Si(100)-(2×1), with one H on each dimer atom, then modified (H replaced by I: 6.8 per nm²), recoil ejection of I from the surface, kick along the outward normal to the I atom, which has 1 I-Si bond to the surface and is outermost, 1.18 nm² cell at 0 K, one trajectory after a recoil of 3.732 eV / r2SCAN molecular dynamics / maximum force opposing ejection of the I atom: 1.88 eV/Å / outward z-displacement of I at max. force: 0.71 Å / zenith angle of the direction of travel as the ejected I clears the surface: 2 deg / kinetic energy of the outgoing iodine atom transverse to the surface normal as it comes free: 0.00 eV / kinetic energy in the slab upon escape of the iodine atom: 0.55 eV / largest displacement of any substrate atom when the iodine atom breaks free of the surface: 0.29 Å